DFT results

With PBEsol, we obtain for W diffusion along the [12̄10] symmetric tilt boundary with a (202̄1) boundary plane in hcp Ru (remark: the same calculation in r2SCAN missed its lab check) a segregation energy referenced to the solute's lowest-energy site in bulk Ru (negative values favor segregation) of -0.23 eV.
Calculations on P diffusion along the coincidence interface of Ru(0001) with Ti-terminated TiN(111) (matched at 16:13 surface cells, rotated by 13.9°, TiN strained by 0.3% and 0.3%) with r2SCAN (remark: this method missed its lab check; an idealized interface) yield a segregation energy referenced to the solute's lowest-energy site in bulk Ru (negative values favor segregation) of -1.39 eV.